{"formula": "In2Al4AsSb5", "sg": "P3m1", "xc": "PET-OMat-S (machine-learned potential)", "stiffness matrix element C44 [GPa]": 21.40, "VRH Poisson's ratio": 0.276, "hardness (Vickers, empirical estimate) [GPa]": 3.579, "longitudinal acoustic velocity (polycrystalline average) [km/s]": 4.105, "polycrystalline transverse sound velocity [km/s]": 2.282, "Debye temperature from elastic constants [K]": 240.7}
{"formula": "Sr3Al2S6", "sg": "I4/mmm", "xc": "PBEsol", "stiffness matrix element C44 [GPa]": 18.09, "VRH Poisson's ratio": 0.368}
{"formula": "HfMoSi2C4", "sg": "P3m1", "xc": "SevenNet-l3i5 (machine-learned potential)", "remark": "doubtful: the cell is unstable against strain in DFT", "stiffness matrix element C44 [GPa]": 31.88, "VRH Poisson's ratio": 0.353, "longitudinal acoustic velocity (polycrystalline average) [km/s]": 6.524, "polycrystalline transverse sound velocity [km/s]": 3.113, "Debye temperature from elastic constants [K]": 446.3}
{"formula": "Y3RhGa3Si2", "sg": "P-62m", "xc": "SevenNet-0 (machine-learned potential)", "stiffness matrix element C44 [GPa]": 37.64, "VRH Poisson's ratio": 0.378, "longitudinal acoustic velocity (polycrystalline average) [km/s]": 4.397, "polycrystalline transverse sound velocity [km/s]": 1.951, "Debye temperature from elastic constants [K]": 243.8}
{"formula": "NbZn2Al", "sg": "P4/mmm", "xc": "SevenNet-l3i5 (machine-learned potential)", "stiffness matrix element C44 [GPa]": 62.92, "VRH Poisson's ratio": 0.341, "longitudinal acoustic velocity (polycrystalline average) [km/s]": 5.289, "polycrystalline transverse sound velocity [km/s]": 2.596, "Debye temperature from elastic constants [K]": 348.0}
{"formula": "Pb3ZnSe4", "sg": "P4/mmm", "xc": "GFN1-xTB (tight binding)", "stiffness matrix element C44 [GPa]": 15.60, "VRH Poisson's ratio": 0.312, "longitudinal acoustic velocity (polycrystalline average) [km/s]": 3.868, "polycrystalline transverse sound velocity [km/s]": 2.023, "Debye temperature from elastic constants [K]": 229.6}
{"formula": "InAl3PSb3", "sg": "R3m", "xc": "PET-OMat-S (machine-learned potential)", "stiffness matrix element C44 [GPa]": 24.72, "maximum zone-centre phonon frequency ω_max of the modelled cell [cm^-1]": 345.7, "VRH Poisson's ratio": 0.272, "hardness (Vickers, empirical estimate) [GPa]": 4.183, "longitudinal acoustic velocity (polycrystalline average) [km/s]": 4.567, "polycrystalline transverse sound velocity [km/s]": 2.557}
{"formula": "InPbCrF6", "sg": "P3", "xc": "rVV10", "stiffness matrix element C44 [GPa]": 13.40, "maximum spin magnetic moment on a single atom [Bohr magnetons]": 2.503, "VRH Poisson's ratio": 0.255}
{"formula": "Ga4AlP5", "sg": "I-4", "xc": "PET-OMAD-S (machine-learned potential)", "stiffness matrix element C44 [GPa]": 57.76, "VRH Poisson's ratio": 0.264, "hardness (Vickers, empirical estimate) [GPa]": 6.701, "longitudinal acoustic velocity (polycrystalline average) [km/s]": 6.044, "polycrystalline transverse sound velocity [km/s]": 3.421, "Debye temperature from elastic constants [K]": 416.1}
{"formula": "Hg4SSe2Te", "sg": "I-42m", "xc": "Stillinger-Weber (force field)", "stiffness matrix element C44 [GPa]": 22.56, "VRH Poisson's ratio": 0.342, "longitudinal acoustic velocity (polycrystalline average) [km/s]": 3.087, "polycrystalline transverse sound velocity [km/s]": 1.512, "Debye temperature from elastic constants [K]": 165.3}
{"formula": "ordered ZnS0.2Te0.8", "sg": "I-4m2", "xc": "Stillinger-Weber (force field)", "stiffness matrix element C44 [GPa]": 28.08, "VRH Poisson's ratio": 0.330, "longitudinal acoustic velocity (polycrystalline average) [km/s]": 4.246, "polycrystalline transverse sound velocity [km/s]": 2.138, "Debye temperature from elastic constants [K]": 239.2}
{"formula": "Co2Pt2NiAl", "sg": "P4mm", "xc": "EAM (force field)", "remark": "doubtful: it relaxed to a cell whose proportions differ from the given one's by over 8%", "stiffness matrix element C44 [GPa]": 72.88, "VRH Poisson's ratio": 0.343, "longitudinal acoustic velocity (polycrystalline average) [km/s]": 4.202, "polycrystalline transverse sound velocity [km/s]": 2.054, "Debye temperature from elastic constants [K]": 291.4}
{"formula": "Cd3Be3S2Se4", "sg": "P3m1", "xc": "PET-OMat-S (machine-learned potential)", "stiffness matrix element C44 [GPa]": 21.81, "VRH Poisson's ratio": 0.319, "longitudinal acoustic velocity (polycrystalline average) [km/s]": 4.337, "polycrystalline transverse sound velocity [km/s]": 2.236, "Debye temperature from elastic constants [K]": 265.4}
{"formula": "Y3FeZn2", "sg": "P4/mmm", "xc": "HSE06", "remark": "doubtful: the cell isn't fully relaxed", "stiffness matrix element C44 [GPa]": 42.27, "maximum spin magnetic moment on a single atom [Bohr magnetons]": 2.870}
{"formula": "Sc4PtIr3", "sg": "I4/mmm", "xc": "PET-OMat-S (machine-learned potential)", "stiffness matrix element C44 [GPa]": 75.77, "VRH Poisson's ratio": 0.338, "longitudinal acoustic velocity (polycrystalline average) [km/s]": 4.442, "polycrystalline transverse sound velocity [km/s]": 2.196, "Debye temperature from elastic constants [K]": 284.6}
{"formula": "Ag2GaSn", "sg": "P4/mmm", "xc": "LDA", "stiffness matrix element C44 [GPa]": -7.70}
{"formula": "CoNiGe2Si2", "sg": "R-3m", "xc": "SevenNet-0 (machine-learned potential)", "stiffness matrix element C44 [GPa]": 19.25, "VRH Poisson's ratio": 0.427, "longitudinal acoustic velocity (polycrystalline average) [km/s]": 5.075, "polycrystalline transverse sound velocity [km/s]": 1.813, "Debye temperature from elastic constants [K]": 253.3}
{"formula": "NaAgPo", "sg": "P4/nmm", "xc": "PET-MAD-S 1.6 (machine-learned potential)", "stiffness matrix element C44 [GPa]": 8.20, "VRH Poisson's ratio": 0.326}
{"formula": "La2AsSe", "sg": "R-3m", "xc": "PET-OMAD-S (machine-learned potential)", "stiffness matrix element C44 [GPa]": 45.40, "VRH Poisson's ratio": 0.384, "longitudinal acoustic velocity (polycrystalline average) [km/s]": 3.941, "polycrystalline transverse sound velocity [km/s]": 1.708, "Debye temperature from elastic constants [K]": 188.6}
{"formula": "In2GaTe2Se", "sg": "P-3m1", "xc": "SevenNet-0 (machine-learned potential)", "stiffness matrix element C44 [GPa]": 21.50, "VRH Poisson's ratio": 0.345, "longitudinal acoustic velocity (polycrystalline average) [km/s]": 3.121, "polycrystalline transverse sound velocity [km/s]": 1.519, "Debye temperature from elastic constants [K]": 167.1}
{"formula": "Tl2AsBi", "sg": "I-42d", "xc": "PET-OMAD-S (machine-learned potential)", "stiffness matrix element C44 [GPa]": 17.54, "VRH Poisson's ratio": 0.353, "longitudinal acoustic velocity (polycrystalline average) [km/s]": 2.553, "polycrystalline transverse sound velocity [km/s]": 1.215, "Debye temperature from elastic constants [K]": 124.6}
{"formula": "BaBiPO6", "sg": "P312", "xc": "MACE-MPA-0 (machine-learned potential)", "stiffness matrix element C44 [GPa]": 27.74, "VRH Poisson's ratio": 0.319, "longitudinal acoustic velocity (polycrystalline average) [km/s]": 4.741, "polycrystalline transverse sound velocity [km/s]": 2.442, "Debye temperature from elastic constants [K]": 327.5}
{"formula": "Cu5S2SeTe2", "sg": "R3m", "xc": "PET-OMat-S (machine-learned potential)", "stiffness matrix element C44 [GPa]": 11.25, "VRH Poisson's ratio": 0.425, "longitudinal acoustic velocity (polycrystalline average) [km/s]": 3.811, "polycrystalline transverse sound velocity [km/s]": 1.376, "Debye temperature from elastic constants [K]": 168.8}
{"formula": "LaInF6", "sg": "Fm-3m", "xc": "WC", "stiffness matrix element C44 [GPa]": 8.27, "VRH Poisson's ratio": 0.344}
{"formula": "Hf3Ru2Ni", "sg": "P4/mmm", "xc": "PET-OMat-S (machine-learned potential)", "stiffness matrix element C44 [GPa]": 64.46, "VRH Poisson's ratio": 0.323, "longitudinal acoustic velocity (polycrystalline average) [km/s]": 4.521, "polycrystalline transverse sound velocity [km/s]": 2.310, "Debye temperature from elastic constants [K]": 301.3}
{"formula": "LaNiAl3", "sg": "I4mm", "xc": "PET-OMat-S (machine-learned potential)", "stiffness matrix element C44 [GPa]": 50.39, "VRH Poisson's ratio": 0.272, "longitudinal acoustic velocity (polycrystalline average) [km/s]": 5.419, "polycrystalline transverse sound velocity [km/s]": 3.031, "Debye temperature from elastic constants [K]": 374.4}
{"formula": "AgCu2Al", "sg": "P-6m2", "xc": "EAM (force field)", "stiffness matrix element C44 [GPa]": 23.43, "VRH Poisson's ratio": 0.378, "longitudinal acoustic velocity (polycrystalline average) [km/s]": 4.367, "polycrystalline transverse sound velocity [km/s]": 1.937, "Debye temperature from elastic constants [K]": 266.1}
{"formula": "Hg2GeSiAs4", "sg": "I-4", "xc": "PET-OMat-S (machine-learned potential)", "stiffness matrix element C44 [GPa]": 34.60, "VRH Poisson's ratio": 0.291, "longitudinal acoustic velocity (polycrystalline average) [km/s]": 3.714, "polycrystalline transverse sound velocity [km/s]": 2.017, "Debye temperature from elastic constants [K]": 226.6}
{"formula": "Zr3Ti3Ge2P", "sg": "P-62m", "xc": "MACE-MPA-0 (machine-learned potential)", "stiffness matrix element C44 [GPa]": 113.1, "VRH Poisson's ratio": 0.246, "longitudinal acoustic velocity (polycrystalline average) [km/s]": 6.484, "polycrystalline transverse sound velocity [km/s]": 3.762, "Debye temperature from elastic constants [K]": 478.7}
{"formula": "CaLaAsTe", "sg": "R3m", "xc": "PET-OMAD-S (machine-learned potential)", "stiffness matrix element C44 [GPa]": 34.45, "VRH Poisson's ratio": 0.268, "longitudinal acoustic velocity (polycrystalline average) [km/s]": 3.745, "polycrystalline transverse sound velocity [km/s]": 2.108, "Debye temperature from elastic constants [K]": 224.4}
{"formula": "In3WTe2", "sg": "I4/mmm", "xc": "MACE-MPA-0 (machine-learned potential)", "remark": "doubtful: the cell is unstable against strain in DFT", "stiffness matrix element C44 [GPa]": 9.21, "VRH Poisson's ratio": 0.348}
{"formula": "CaLaAgCu", "sg": "F-43m", "xc": "PBEsol", "stiffness matrix element C44 [GPa]": 25.65, "Drude plasma energy ħω_p averaged over directions [eV]": 4.310, "orientationally averaged ρλ figure of merit [10⁻¹⁶ Ω m²]": 13.05, "VRH Poisson's ratio": 0.315, "longitudinal acoustic velocity (polycrystalline average) [km/s]": 3.707, "polycrystalline transverse sound velocity [km/s]": 1.927}